a-InGaZnO₄ (cooling rate 270 K/ps), O atom (bonded to 2 In and 1 Zn; 3.49 Å from the defect) at an O vacancy (charge +2; the missing O was bonded to 1 In, 1 Ga and 2 Zn; nearest metals In at 2.4 Å, Zn at 2.4 Å, Ga at 2.6 Å, Zn at 3.0 Å and Zn at 3.2 Å) | r²SCAN (remark: not checked against measurements; a learned potential made the glass; without the cell's charged background, about 0.2 eV higher per unit of positive charge; with the core hole its sign may differ) | ΔE_B(O 1s, initial state) with respect to the pristine-film O average -0.09 eV | initial-state oxygen 1s core-electron binding energy minus that of the same atom without the defect 0.29 eV